First-principles data

## Sn2GeSiO8 [C2, monoclinic]
MACE-MPA-0 (machine-learned potential) results
remark: doubtful: the cell and its end members may not have kept one structure
E_mix (ref. Ge3SiO8 and Sn3SiO8, both C2): 53.84 meV/atom

## SnGe2SiO8 [C2, monoclinic]
PBEsol results
remark: doubtful: the cell and its end members may not have kept one structure
E_mix (ref. Ge3SiO8 and Sn3SiO8, both C2): 45.68 meV/atom